DFT-PBEsol predicts that a (11-20) slab of VCoNiSi3 (vanadium cobalt nickel silicide) (R3m) (3.8 Å thin film) has a mean nearest-neighbor separation of 2.248 Å, a separation of the film's two opposite outermost atomic planes of 1.949 Å and a minimum distance between any two atoms of 2.204 Å. DFT-PBEsol gives ordered Hf0.5Zr0.5Se2(11-20) surface (R-3m) (7.4 Å thin film) a mean nearest-neighbor separation of 2.624 Å, a separation of the film's two opposite outermost atomic planes of 5.333 Å and a minimum distance between any two atoms of 2.603 Å. rev-vdW-DF2 predicts that a sheet of Ge2SSe (P21/m) (1 layer) has a mean nearest-neighbor separation of 2.468 Å, a z_max − z_min of the atomic positions of 2.504 Å, a cell length a of 3.831 Å and a length of lattice vector b of 4.283 Å. DFT-PBEsol predicts that tetragonal SiS2(110) surface (I-42d) (11.4 Å thin film) has a mean nearest-neighbor separation of 2.093 Å, a separation of the film's two opposite outermost atomic planes of 11.29 Å and a minimum distance between any two atoms of 1.947 Å. DFT-PBEsol predicts that sphalerite-type CdSe(110) surface (6.5 Å thin film) has a mean nearest-neighbor separation of 2.585 Å, a separation of the film's two opposite outermost atomic planes of 4.634 Å and a minimum distance between any two atoms of 2.568 Å. DFT-PBE predicts that a (0001) slab of Fe2O3 (iron oxide) (R-3c) (8.9 Å thin film) has a mean nearest-neighbor separation of 1.888 Å, a separation of the film's two opposite outermost atomic planes of 7.899 Å and a minimum distance between any two atoms of 1.828 Å. DFT-PBEsol gives Al3In3SbP2As3(10-10) surface (P31m) (6.2 Å thin film) a mean nearest-neighbor separation of 2.442 Å, a separation of the film's two opposite outermost atomic planes of 4.861 Å and a minimum distance between any two atoms of 2.312 Å. DFT-PBE predicts that a (010) slab of strontianite (SrCO3) (10.3 Å thin film) has a mean nearest-neighbor separation of 1.536 Å, a separation of the film's two opposite outermost atomic planes of 9.775 Å and a minimum distance between any two atoms of 1.262 Å. DFT-PBEsol gives the (11-20) surface of Ta2CAl (R-3m) (4.6 Å film) a mean nearest-neighbor separation of 2.264 Å, a separation of the film's two opposite outermost atomic planes of 3.072 Å and a minimum distance between any two atoms of 2.057 Å. DFT-PBEsol predicts that a (11-20) slab of AgAuCuSn intermetallic (P3m1) (8.4 Å thin film) has a mean nearest-neighbor separation of 2.567 Å, a separation of the film's two opposite outermost atomic planes of 6.371 Å and a minimum distance between any two atoms of 2.522 Å. PBE+D3(BJ) predicts that a freestanding sheet of MoSeTe (P21/m) (3-layer-thick film) has a mean nearest-neighbor separation of 2.604 Å, a z_max − z_min of the atomic positions of 16.83 Å and a mean interlayer distance of 6.552 Å. DFT-PBE predicts that CaF2-type Al2Pt(110) surface (12.6 Å thin film) has a mean nearest-neighbor separation of 2.537 Å, a separation of the film's two opposite outermost atomic planes of 10.34 Å and a minimum distance between any two atoms of 2.521 Å. rev-vdW-DF2 gives a freestanding sheet of BP (P-6m2) (3-layer-thick film) a mean nearest-neighbor separation of 1.855 Å, a z_max − z_min of the atomic positions of 7.260 Å and a mean interlayer distance of 3.623 Å. DFT-PBE predicts that ordered Ga0.4Al0.6As(11-20) surface (R3m) (8.1 Å thin film) has a mean nearest-neighbor separation of 2.463 Å, a separation of the film's two opposite outermost atomic planes of 6.631 Å and a minimum distance between any two atoms of 2.447 Å. DFT-PBE gives CuPt-ordered GaP0.5As0.5(11-20) surface (8.0 Å thin film) a mean nearest-neighbor separation of 2.388 Å, a separation of the film's two opposite outermost atomic planes of 6.664 Å and a minimum distance between any two atoms of 2.350 Å. DFT-PBE predicts that a slab cut parallel to the (001) plane of Mo2Fe intermetallic (approx. thickness: 13 Å, orientation: {110} (parent cubic basis), substitution: W for outermost Mo) has a mean nearest-neighbor separation of 2.586 Å, a z_max − z_min of the atomic positions of 10.52 Å and a distance from a substituted site to the nearest host atom in the film of 2.570 Å. DFT-PBEsol predicts that the (11-20) surface of ScInN2 (R-3m) (8.1 Å film) has a mean nearest-neighbor separation of 2.177 Å, a separation of the film's two opposite outermost atomic planes of 6.529 Å and a minimum distance between any two atoms of 2.062 Å. DFT-PBE predicts that wurtzite CdTe(11-20) surface (P63mc) (9.3 Å thin film) has a mean nearest-neighbor separation of 2.808 Å, a separation of the film's two opposite outermost atomic planes of 7.420 Å and a minimum distance between any two atoms of 2.787 Å. DFT-PBE gives a (11-20) slab of GaAl2Sb3 (gallium aluminum antimonide) (P3m1) (6.6 Å thin film) a mean nearest-neighbor separation of 2.690 Å, a separation of the film's two opposite outermost atomic planes of 4.932 Å and a minimum distance between any two atoms of 2.677 Å. DFT-PBE gives Ta3Ge5Si(001) surface (C2) (13.5 Å thin film) a mean nearest-neighbor separation of 2.594 Å, a separation of the film's two opposite outermost atomic planes of 12.14 Å and a minimum distance between any two atoms of 2.534 Å. DFT (r2SCAN) gives the (11-20) surface of InBP2 (P3m1) (5.4 Å film) a mean nearest-neighbor separation of 2.084 Å, a separation of the film's two opposite outermost atomic planes of 4.284 Å and a minimum distance between any two atoms of 1.895 Å. DFT-PBEsol predicts that a (001) slab of Mg2ZnSi2 (magnesium zinc silicide) (P2/c) (13.3 Å thin film) has a mean nearest-neighbor separation of 2.563 Å, a separation of the film's two opposite outermost atomic planes of 12.47 Å and a minimum distance between any two atoms of 2.394 Å. DFT-PBE predicts that a freestanding sheet of GaAl5Se3S3 has a mean nearest-neighbor separation of 2.375 Å, a z_max − z_min of the atomic positions of 5.055 Å, a cell length a of 3.690 Å, an average distance between Ga and its 4 nearest neighbours of 2.433 Å and an average distance between Al and its 4 nearest neighbours of 2.453 Å. DFT-PBE predicts that a (010) slab of InGaAl2P4 (indium gallium aluminum phosphide) (Cm) (4.0 Å thin film) has a mean nearest-neighbor separation of 2.334 Å, a separation of the film's two opposite outermost atomic planes of 2.539 Å and a minimum distance between any two atoms of 2.302 Å. DFT-PBE predicts that a sheet of SnPb3TeSSe2 has a mean nearest-neighbor separation of 2.816 Å, a z_max − z_min of the atomic positions of 3.199 Å, a cell length a of 4.403 Å, a length of lattice vector b of 8.831 Å, an average distance between S and its 3 nearest neighbours of 2.808 Å and an average distance between Te and its 3 nearest neighbours of 3.140 Å. DFT-PBEsol predicts that the (11-20) surface of CdHgS2 (P3m1) (4.2 Å film) has a mean nearest-neighbor separation of 2.442 Å, a separation of the film's two opposite outermost atomic planes of 2.465 Å and a minimum distance between any two atoms of 2.440 Å. DFT-PBEsol gives 4H-Au(0001) surface (P63/mmc) (7.2 Å thin film) a mean nearest-neighbor separation of 2.868 Å, a separation of the film's two opposite outermost atomic planes of 4.816 Å and a minimum distance between any two atoms of 2.868 Å. DFT-PBEsol gives ordered TiSi0.5Ge0.5(100) surface (C2/m) (6.5 Å thin film) a mean nearest-neighbor separation of 2.611 Å, a separation of the film's two opposite outermost atomic planes of 4.488 Å and a minimum distance between any two atoms of 2.596 Å. DFT (r2SCAN) predicts that Ga3AsN2(110) surface (Cmc21) (10.3 Å thin film) has a mean nearest-neighbor separation of 2.012 Å, a separation of the film's two opposite outermost atomic planes of 9.405 Å and a minimum distance between any two atoms of 1.851 Å. DFT-PBE predicts that the (101) surface of RuNi (P4/mmm) (8.5 Å film) has a mean nearest-neighbor separation of 2.495 Å, a separation of the film's two opposite outermost atomic planes of 6.374 Å and a minimum distance between any two atoms of 2.426 Å. DFT-PBE gives Ga3As2Sb(100) surface (I-4m2) (4.2 Å thin film) a mean nearest-neighbor separation of 2.480 Å, a separation of the film's two opposite outermost atomic planes of 3.422 Å and a minimum distance between any two atoms of 2.435 Å. PBE+D3(BJ) predicts that a sheet of Zn2PBr (R3m) (2 layers) has a mean nearest-neighbor separation of 2.364 Å, a z_max − z_min of the atomic positions of 10.45 Å and a mean interlayer distance of 6.814 Å.